Calculated properties

- monoclinic HfO<sub>2</sub> (-111) surface after fluorination (18.3 × 10¹⁴ F atoms/cm²), O atom (bonded to C, and to Hf of the surface) of intact adsorbed CF3COOH, areal coverage of 0.76 per square nanometer: HSE06 ΔSCF on r2SCAN+rVV10 geometries (remark: its lab check passed, but had no case like this; the surface is metastable, as it has a lower form; a bond of the surface opens) O 1s core ionization energy (relative to the vacuum level of the surface with no adsorbate, calibrated using one experimental peak) 539.94 eV, O 1s chemical shift referenced to the substrate's own O 1s line 1.99 eV
- chlorinated α-Al2O3(0001), with 5.1 terminal Cl and 5.1 bridging OH per nm², surface O atom (bonded to 2 Al, and to Si of the adsorbate; 2.0 Å below the adsorbate-free surface's top heavy atom) beside the adsorbed product of the step O-H* + SiH(NMe2)3 → O-SiH(NMe2)2* + HNMe2, coverage 0.73 per nm²: HSE06 ΔSCF on r2SCAN+rVV10 geometries (remark: its lab check passed, but had no case like this; the product may have lower forms) O 1s core ionization energy (relative to the vacuum level of the surface with no adsorbate, calibrated using one experimental peak) 539.15 eV, O 1s chemical shift referenced to the substrate's own O 1s line 1.07 eV